zinc hexafluorostannate (No. 148), biaxial ε∥ = +3%, (0001) plane by r2SCAN => lowest optical phonon at the zone centre (negative if imaginary) 103.2 cm⁻¹, mean electronic relative permittivity 2.207, long-wavelength refractive index (mean over directions) 1.485, birefringence (extraordinary less ordinary index) 0.005
silver indium telluride (No. 160) by vdW-DF-cx => lowest optical phonon at the zone centre (negative if imaginary) 26.03 cm⁻¹
BeZnGe2Bi4 (No. 82) by r2SCAN => lowest optical phonon at the zone centre (negative if imaginary) 41.37 cm⁻¹
Ca2NiPd (No. 225), at the lattice parameters of Ca2PtPd by PET-OMat-S (machine-learned potential) => lowest optical phonon at the zone centre (negative if imaginary) 66.33 cm⁻¹
ScRh3B2 (No. 191) by r2SCAN => lowest optical phonon at the zone centre (negative if imaginary) -25.21 cm⁻¹
Zr2TaNbO8F2 (No. 3), biaxial ε∥ = +2.25%, (001) plane by HSE06 => lowest optical phonon at the zone centre (negative if imaginary) 102.5 cm⁻¹
GeSi6C (No. 160), ε_[1-100] = +0.8%, uniaxial by PET-OMat-S (machine-learned potential) => lowest optical phonon at the zone centre (negative if imaginary) 87.23 cm⁻¹
Mg2Ta2O7 (No. 227) by PBEsol => lowest optical phonon at the zone centre (negative if imaginary) -123.0 cm⁻¹, mean electronic relative permittivity 5.052, long-wavelength refractive index (mean over directions) 2.248, birefringence (extraordinary less ordinary index) 0.000
Cr3Co4Zn (R-3m) by MACE-MPA-0 (machine-learned potential) => lowest optical phonon at the zone centre (negative if imaginary) 103.3 cm⁻¹
MnAgF6 (No. 148) by r2SCAN => lowest optical phonon at the zone centre (negative if imaginary) -357.9 cm⁻¹
CrCu3 (Pm-3m) by r2SCAN (remark: not the ground state) => lowest optical phonon at the zone centre (negative if imaginary) 162.7 cm⁻¹
InGa4P2Sb3 (R3m) by PBEsol => lowest optical phonon at the zone centre (negative if imaginary) 32.85 cm⁻¹
RbKAuSb (No. 11) by r2SCAN => lowest optical phonon at the zone centre (negative if imaginary) 35.00 cm⁻¹
InAl4PAs4 (No. 160) by PET-OMat-S+D3(BJ) (machine-learned potential) => lowest optical phonon at the zone centre (negative if imaginary) 36.84 cm⁻¹, mean lattice thermal conductivity at 300 K 16.27 W/(m K), lattice thermal conductivity across the c axis at 300 K 20.84 W/(m K), mean lattice thermal conductivity at 300 K with a single isotope of each element 16.28 W/(m K)
TaNb3AsBi3 (No. 25) by r2SCAN => lowest optical phonon at the zone centre (negative if imaginary) 41.76 cm⁻¹
MoPt3Al2 (No. 123), at the lattice parameters of MoRu3Al2 by SevenNet-l3i5 (machine-learned potential) => lowest optical phonon at the zone centre (negative if imaginary) 55.11 cm⁻¹